{"compound": "the reaction SiH3Cl* → SiH2Cl* + H* on Si-terminated tetragonal WSi2(112) precovered with 9.6 Si per nm²", "system": "1.24 nm² cell", "method": "RPBE//rev-vdW-DF2", "remark": "the surface itself rearranges", "reverse activation barrier from the separately adsorbed products [eV]": 1.27, "energy of the transition state relative to the gas-phase reactant [eV]": 0.62}